First-principles data

## Ba₃SrSn₂O₈ [Amm2, orthorhombic]
HSE06 results
computed bandgap energy: 4.5 eV

## AuCu₅ (101̄0) [P6̄2m, hexagonal], 11.7 Å film
HSE06 results
computed bandgap energy: 0.0 eV

## RhNi2Te6 [P-31m], (11-20) surface, 13.4 Å film
HSE06 results
computed bandgap energy: 0.0 eV

## RuWO₅ (110) [Amm2, orthorhombic], 4.0 Å film
HSE06 results
remark: doubtful: the gap is so narrow that the bands may be crossed or inverted
computed bandgap energy: 0.1 eV

## Mg₂Hf₃ZrIn₂ [Fmmm, orthorhombic]
HSE06 results
computed bandgap energy: 0.0 eV

## Mg₂Zn₃Se₄Te [R3m, rhombohedral]
SOGGA results
computed bandgap energy: 0.5 eV

## In₂S₃ (110) [Imm2, orthorhombic], 11.2 Å film
r2SCAN+rVV10 results
computed bandgap energy: 2.2 eV
experimental value: bulk In2S3 (I41/amd): band gap = 2.1 eV

## Mg₂Rh₂Si (100) [P4/mbm, tetragonal], 12.1 Å film
OFR2 results
computed bandgap energy: 0.0 eV